{"formula": "w-boron nitride", "sg": "P63mc", "xc": "DFT (PBEsol)", "effective mass of electrons [m₀]": 0.41}
{"formula": "rocksalt strontium telluride", "case": "under an applied pressure of 1 GPa", "xc": "MS2", "effective mass of electrons [m₀]": 0.35}
{"formula": "FeSeS", "sg": "P2/m", "case": "(1+1) SL", "xc": "DFT (PBE)", "effective mass of electrons [m₀]": 1.96}
{"formula": "CdZnTe2", "sg": "P3m1", "xc": "DFT-LDA", "effective mass of electrons [m₀]": 0.07}
{"formula": "1T-tin disulfide", "case": "biaxially strained by -3% in the (0001) plane, cell otherwise fixed", "xc": "PBE+D3", "effective mass of electrons [m₀]": 0.34}
{"formula": "AlB2N2P", "sg": "I-4m2", "case": "+2.4% biaxial strain in the (001) plane, other dimensions held", "xc": "DFT-LDA", "effective mass of electrons [m₀]": 0.36}
{"formula": "cubic BaF2", "sg": "Fm-3m", "case": "at 10 GPa", "xc": "LAK", "effective mass of electrons [m₀]": 0.50}
{"formula": "rhombohedral sodium azide", "case": "+3% [0001] uniaxial strain", "xc": "DFT-LDA", "effective mass of electrons [m₀]": 1.34}
{"formula": "LiBePS4", "sg": "I-4", "xc": "r2SCAN+D4", "effective mass of electrons [m₀]": 1.23}
{"formula": "BaAlGeH", "sg": "P3m1", "case": "+2% biaxial strain in the (0001) plane, other dimensions held", "xc": "LDA (VWN)", "effective mass of electrons [m₀]": 0.24}
{"formula": "GaB2N2P", "sg": "P3m1", "xc": "DFT (PBE)", "effective mass of electrons [m₀]": 0.42}
{"formula": "MgZnO2", "sg": "P3m1", "case": "+1.5% [0001] uniaxial strain", "xc": "DFT-LDA", "effective mass of electrons [m₀]": 0.25}